| Formula | Symmetry | System | Method | Refractive index n at 589 nm with electron-hole interaction | experimental value |
|---|---|---|---|---|---|
| O8Sr3Ta2 | R-3m | cell parameters taken from Ba3Ta2O8 | HSE06+BSE | 1.914 | - |
| Be2MgS2Se | Cc | - | HSE06+BSE | 2.427 | - |
| CuKMgS2 | P2/c | +1.5% shear deformation between [001] and [010] | HSE06+BSE | 2.268 | - |
| AlCsTe2 | I4/mcm | - | G0W0+BSE | 2.468 | - |
| Br2ClK3 | P-3m1 | at 1 GPa | HSE06+BSE | 1.786 | - |
| wurtzite AlN | P63mc | - | HSE06+BSE | 2.209 | refractive index 2.1 |
| InGaAl2O6 | R-3 | +1% uniaxial strain along [0001] | HSE06+BSE | 1.956 | - |
| GaS | R-3m | -3% strain along the [11-20] axis, no transverse cell relaxation | HSE06+BSE | 2.780 | unstrained GaS (P63/mmc): refractive index 2.715 (at 633 nm) |
| Li3GaP2O8 | C2/m | - | HSE06+BSE | 1.746 | - |
| O3SiSr | Pm-3m | - | HSE06+BSE | 1.983 | O3SiSr (monoclinic): refractive index 1.637 (at 589 nm, larger of two listed indices) |
| BaBr6Ca2 | P-31m | - | HSE06+BSE | 1.918 | - |
| Al2O3 | P63/mmc | at 4 GPa | HSE06+BSE | 1.776 | Al2O3 (phase not stated) at ambient pressure: refractive index 1.77 (approximate) |